First-principles data

With r2SCAN, we obtain for Li₃GaN₂ (Ia3̄) an energy offset between the first and second valence bands of 0.00 eV.
With r2SCAN, we obtain for Rb₃Ac(AsO₄)₂ (P3̄m1) an energy offset between the first and second valence bands of 0.00 eV.
With r2SCAN+rVV10, we obtain for C₁₂H₁₁Cl₂HgNOS (P1̄) an energy offset between the first and second valence bands of 0.25 eV.
Calculations on K₃Sm₂SbTe₆ (C2/m) with r2SCAN+rVV10 yield an energy offset between the first and second valence bands of 0.08 eV.
Calculations on C₇H₂₀Cl₃CoN₄O₅ (Pc) with r2SCAN+rVV10 yield an energy offset between the first and second valence bands of 0.00 eV.
With r2SCAN, we obtain for TlNd(SeO₄)₂ (C2/m) an energy offset between the first and second valence bands of 0.33 eV.
With r2SCAN+rVV10, we obtain for Ca3SbP (C2/m) an energy offset between the first and second valence bands of 0.58 eV.
With r2SCAN+rVV10, we obtain for Ca5In2Sb6 (Pbam) an energy offset between the first and second valence bands of 0.00 eV.